Simulation summary

When an O atom (bonded to 1 In and 2 Ga; 2.38 Å from the defect) at interstitial H (charge -1; as H on metal; nearest metals Zn at 1.7 Å, Ga at 1.7 Å, Ga at 3.1 Å, In at 3.4 Å and In at 3.4 Å) in InGaZnO4 with an amorphous structure is calculated with DFT-r2SCAN (remark: such values missed their lab check; a learned potential made the glass; usually not the lowest form at this charge; includes a lasting rearrangement of the glass), the quadrupole coupling C_Q of ¹⁷O is 5.77 MHz and the field-gradient asymmetry η is 0.66.